r2SCAN+rVV10 predicts that C12H9ClMnN8 (#2) has an atomic volume of 11 Å3/atom.
DFT (r2SCAN) predicts that YGa6Al5 (#65) has a per-atom electron population of the occupied Y(4d) states of 2.4, an Y 4d-band center vs. E_F (occupied states) of -2.67 eV, a per-atom electron population of the occupied Ga(4s) states of 1.2, a Ga 4s-band center vs. E_F (occupied states) of -5.72 eV, a per-atom electron population of the occupied Ga(4p) states of 2.0 and a Ga 4p-band center vs. E_F (occupied states) of -4.01 eV.
DFT (r2SCAN) gives Mg6GaSi (Amm2) a Ga 4s PDOS at E_F (states/eV/Ga atom) of 0.042, a Ga 4p PDOS at E_F (states/eV/Ga atom) of 0.82 and a Si 3p PDOS at E_F (states/eV/Si atom) of 0.55.
DFT (r2SCAN) predicts that CaZn2(OH)6·2H2O (P21/c) has a modulus of elasticity in shear of 17.0 GPa, an E-modulus of 44.1 GPa, a Poisson's ratio of 0.30, a D_calc of 2.65 g/cm³, a bulk modulus B of 33.7 GPa and an elastic anisotropy (universal index) of 0.81.
r2SCAN shifted to the HSE06 gap gives Ga2SiSe (I-42d) a refractive index at 589 nm (E ⊥ c) of 3.85 and a refractive index at 589 nm for light polarized along c of 4.13.
DFT (r2SCAN) gives Pd6Bi2Te (#71) a lightness (L*) of 76, an a* (CIELAB colour) of -1, a CIE 1976 b* coordinate of 6 and a C* (CIELAB color) of 6.
DFT (r2SCAN) predicts that Cs3NbF8 (#186) has a formation energy relative to the convex hull of 0.0 meV/atom, an E_coh per atom of 4.60 eV/atom and a D_calc of 4.44 g/cm³.
DFT (r2SCAN) predicts that Cm3CoAl3Ge2 (P-62m) has a density of electronic states at ε_F of 0.33 per eV per atom.
DFT (r2SCAN) predicts that MnThSe3 (#63) has an electron effective mass m_e* along the a direction of 1.0 m₀, an electron effective mass m_e* along the c direction of 1.1 m₀ and an effective electron mass in the b direction of 1.4 m₀.
DFT (r2SCAN) gives LaRh4B4 (#86) a shortest B–B distance of 1.86 Å, a minimum Rh–B interatomic distance of 2.11 Å and a minimum La–B interatomic distance of 2.96 Å.
r2SCAN+rVV10 predicts that Cs2SiTeSe2 (#12) has an average Cs Bader charge of 0.79 e, an average Si Bader charge of 1.82 e, an average Te Bader charge of -0.90 e and an average Se Bader charge of -1.26 e.
r2SCAN with spin–orbit coupling predicts that Bi4V2O11 (Cm) has a SOC-induced valence-band spin splitting of 12 meV, a valence-band spin-splitting coefficient α of 0.18 eV Å, a conduction-band spin splitting of 120 meV and a SOC-induced spin-splitting parameter α (conduction band) of 0.64 eV Å.
r2SCAN shifted to the HSE06 gap predicts that Zr2ON2 (#1) has a zero-frequency electronic refractive index of 2.56, an ion-clamped dielectric constant of 6.57, a refractive index n (λ = 589 nm) of 2.69, a birefringence Δn at long wavelengths of 0.030, an optical anisotropy Δn (589 nm) of 0.037 and an Abbe coefficient of 16.
DFT (r2SCAN) gives Rb3LuV2O8 (#164) an atomic volume of 17 Å3/atom.
DFT (r2SCAN) gives RaRuF6 (#166) a magnetization M of 0.0 μB/atom.
DFT (r2SCAN) predicts that Nb6VRh (Pm-3) has a magnetization M of 0.2 μB/atom.
DFT (r2SCAN) gives NiCu (#59) an EFG tensor eigenvalue V_zz for Ni of -2.27 ×10²¹ V/m², a nickel electric field gradient (EFG) asymmetry parameter of 0.19, a Ni NQCC (absolute value) of 8.90 MHz, a highest NQR transition frequency for Ni of 4.48 MHz, an EFG tensor eigenvalue V_zz for Cu of -0.41 ×10²¹ V/m² and a copper electric field gradient (EFG) asymmetry parameter of 0.16.
DFT (r2SCAN) gives Ta6C5 (C2/m) a bulk modulus B_0 of 286 GPa.
DFT (r2SCAN) predicts that Y6IrS5 (#12) has a per-atom electron population of the occupied Y(4d) states of 2.1, a per-atom electron population of the occupied Ir(5d) states of 8.1, an Ir 5d-band center vs. E_F (occupied states) of -2.69 eV, a per-atom electron population of the occupied S(3p) states of 4.7 and a S 3p-band center vs. E_F (occupied states) of -5.01 eV.
DFT (r2SCAN) predicts that HfPtZn (#189) has a lightness (L*) of 78, an a* (CIELAB colour) of -4, a CIE 1976 b* coordinate of 0.00 and a C* (CIELAB color) of 4.
r2SCAN+rVV10 predicts that TlZnInCl4 (#11) has a ΔE(VB1–VB2) of 0.00 eV.
r2SCAN+U predicts that SrCaCoF6 (#163) has a bulk modulus B_0 of 65 GPa.
DFT (r2SCAN) gives ZrPd2In2 (#59) a 450 nm reflectance of 46 %, a 550 nm reflectance of 51 %, a 633 nm reflectance of 56 % and a 650 nm reflectance of 58 %.
DFT (r2SCAN) predicts that Ce5Ga2Ge (#140) has an average Bader volume per Ce atom of 24.8 Å^3, an average Bader volume per Ga atom of 27.6 Å^3 and an average Bader volume per Ge atom of 29.6 Å^3.
r2SCAN+rVV10 shifted to the HSE06 gap predicts that C8H16Cl2N4O2 (P21) has an absorption threshold for vertical transitions at α = 1 μm⁻¹ of 5.04 eV, a calculated energy difference ΔE (absorption onset minus band gap) of 0.25 eV, an absorption threshold for vertical transitions at α = 10 μm⁻¹ of 5.72 eV, a linear absorption coefficient (direct transitions, 589 nm) of 0.00 per μm and an ideal solar cell efficiency η (thickness L = 0.5 μm, direct absorption) of 0.0 %.
r2SCAN+rVV10 predicts that RbLaHg2Br8 (#2) has a per-atom electron population of the occupied Rb(4p) states of 6.0, a centroid of the occupied Rb 4p PDOS (E_VBM = 0) of -9.35 eV, a per-atom electron population of the occupied La(5d) states of 1.6, a per-atom electron population of the occupied La(4f) states of 0.2, a centroid of the occupied La 4f PDOS (E_VBM = 0) of -0.95 eV and a per-atom electron population of the occupied Hg(5d) states of 9.9.
DFT (r2SCAN) predicts that RhGa4Al (I4/mcm) has a lightness (L*) of 81, an a* (CIELAB colour) of -4, a CIE 1976 b* coordinate of -2 and a C* (CIELAB color) of 4.
DFT (r2SCAN) predicts that Mg2Ir3Al9 (#63) has a minimum Ir–Al interatomic distance of 2.50 Å and a minimum Mg–Al interatomic distance of 2.98 Å.
DFT (r2SCAN) predicts that BaYPt2Zn2 (#164) has an EFG tensor eigenvalue V_zz for Ba of -13.2 ×10²¹ V/m², a barium electric field gradient (EFG) asymmetry parameter of 0.00, a Ba NQCC (absolute value) of 75.2 MHz, a highest NQR transition frequency for Ba of 37.6 MHz, an EFG tensor eigenvalue V_zz for Y of 0.84 ×10²¹ V/m² and an yttrium electric field gradient (EFG) asymmetry parameter of 0.00.
DFT (r2SCAN) gives NbWPt14 (#123) a real part of the relative permittivity at 633 nm of -17 and an imaginary part of the dielectric function at 633 nm of 36.
r2SCAN+U gives BaBi2CoO2(PO4)2 (#14) a minimum P–O interatomic distance of 1.51 Å, a minimum Co–O interatomic distance of 2.08 Å, a minimum Bi–O interatomic distance of 2.23 Å and a minimum Ba–O interatomic distance of 2.68 Å.
r2SCAN+rVV10 gives Cs2RbAcBr6 (#14) an E_form of -2.2 eV/atom.